{"compound": "the gas-phase dissociative electron attachment e⁻ + RuFCl2 → RuCl2 + F⁻", "method": "CCSD(T)//ωB97X-D3(BJ)", "remark": "not checked against measurements", "thermochemical threshold at 0 K [eV]": -0.08}
{"compound": "dissociative ionization of gaseous ClO3 into ClO2 + O⁺ + 2 e⁻ by electron impact", "method": "r²SCAN-D4//ωB97X-D3(BJ)", "remark": "not checked against measurements", "thermochemical threshold at 0 K [eV]": 15.54}
{"compound": "gas-phase dissociative ionization e⁻ + InMePh → InPh⁺ + CH3 + 2 e⁻", "method": "ωB97M-V//ωB97X-D3(BJ)", "remark": "not checked against measurements", "thermochemical threshold at 0 K [eV]": 8.44}
{"compound": "gas-phase electron–OsOF collision process yielding the OsF⁺ fragment ion, a neutral O atom and 2 free electrons", "method": "CCSD(T)//ωB97X-D3(BJ)", "remark": "not checked against measurements; a large triples correction", "thermochemical threshold at 0 K [eV]": 14.96}
{"compound": "Ga(NH3) + H⁻ channel of DEA to gaseous GaH(NH3)", "method": "B2GP-PLYP-D3(BJ)//ωB97X-D3(BJ)", "remark": "not checked against measurements", "thermochemical threshold at 0 K [eV]": 2.24}
{"compound": "gas-phase dissociative electron attachment e⁻ + Ru(CO)2(PMe3) → Ru(CO)2⁻ + PMe3", "method": "r²SCAN-D4//ωB97X-D3(BJ)", "remark": "not checked against measurements", "thermochemical threshold at 0 K [eV]": 0.48}
{"compound": "the gas-phase dissociative electron attachment e⁻ + SH(OiPr) → SH + OiPr⁻", "method": "B2GP-PLYP-D3(BJ)//ωB97X-D3(BJ)", "remark": "not checked against measurements", "thermochemical threshold at 0 K [eV]": 0.77}
{"compound": "dissociative ionization of gaseous PH2(CF3) into PH(CF3) + H⁺ + 2 e⁻ by electron impact", "method": "CCSD(T)//ωB97X-D3(BJ)", "remark": "not checked against measurements", "thermochemical threshold at 0 K [eV]": 17.10}
{"compound": "gas-phase electron-impact dissociative ionization B(SH) + e⁻ → B⁺ + SH + 2e⁻", "method": "ωB97M-V//ωB97X-D3(BJ)", "remark": "not checked against measurements", "thermochemical threshold at 0 K [eV]": 12.43}
{"compound": "gas-phase ion-pair formation e⁻ + InMe(NH3) → InMe⁻ + NH3⁺ + e⁻", "method": "ωB97M-V//ωB97X-D3(BJ)", "remark": "not checked against measurements", "thermochemical threshold at 0 K [eV]": 10.34}
{"compound": "electron-induced dipolar dissociation of gaseous FeBr(CO)2 into Br⁻ and Fe(CO)2⁺", "method": "B2GP-PLYP-D3(BJ)//ωB97X-D3(BJ)", "remark": "not checked against measurements; a ground state's spin is unsure; spin-contaminated", "thermochemical threshold at 0 K [eV]": 6.55}
{"compound": "dissociative ionization of gaseous BHFCl into BHCl + F⁺ + 2 e⁻ by electron impact", "method": "r²SCAN-D4//ωB97X-D3(BJ)", "remark": "not checked against measurements", "thermochemical threshold at 0 K [eV]": 24.58}
{"compound": "the gas-phase ion-pair formation e⁻ + TaCl4(NMe2) → TaCl3(NMe2)⁺ + Cl⁻ + e⁻", "method": "PBE0-D3(BJ)//ωB97X-D3(BJ)", "remark": "not checked against measurements", "thermochemical threshold at 0 K [eV]": 6.65}
{"compound": "electron-induced dipolar dissociation of gaseous CoF4 into F⁻ and CoF3⁺", "method": "PBE0-D3(BJ)//ωB97X-D3(BJ)", "remark": "not checked against measurements; a ground state's spin is unsure", "thermochemical threshold at 0 K [eV]": 11.53}
{"compound": "the gas-phase ion-pair formation e⁻ + RuCpMe(CO) → RuCp(CO)⁺ + CH3⁻ + e⁻", "method": "ωB97M-V//ωB97X-D3(BJ)", "remark": "not checked against measurements", "thermochemical threshold at 0 K [eV]": 8.83}
{"compound": "the gas-phase dissociative ionization e⁻ + InMe(CF3) → In(CF3)⁺ + CH3 + 2 e⁻", "method": "CCSD(T)//ωB97X-D3(BJ)", "remark": "not checked against measurements", "thermochemical threshold at 0 K [eV]": 9.00}